## zinc-blende ZnS, Na$_\text{Zn}$ defect
HSE results
d$_{NN}$(Na–S) at q = 0: 2.52 Å
displacement of Na from the lattice site in charge state 0: 0.11 Å

## Ge$_4$SeS$_3$ (P-1), Na$_\text{i}$ defect, alloy with ordered site occupancies
DD-RSH-CAM results
d$_{NN}$(Na–S) at q = +1: 2.50 Å